| Compound | Space group | Case | Method | Remark | Result |
|---|---|---|---|---|---|
| LiBiO3 | R-3 | - | GGA-PBE | - | hole mass (harmonic mean over directions) 4.170 m_e; elastic constant C11 153.9 GPa; elastic constant C12 70.96 GPa; elastic constant C13 9.91 GPa; elastic constant C33 65.67 GPa; elastic constant C44 0.20 GPa |
| In2GaSe3 | - | 2D slab | PBE0@PBE | - | calculated band gap 2.75 eV |
| sillimanite (Al2SiO5) | - | neutral Al vacancy (4-fold site), 32-atom supercell, referenced to the pure elements | GGA-PBEsol | - | defect formation energy 12.99 eV |
| GeP | C2/m | sheet, 2 layers | PBE+D3(BJ) | doubtful: the k-mesh, or the interpolation on it, may be too coarse | hole mass (harmonic mean over directions) 0.255 m_e |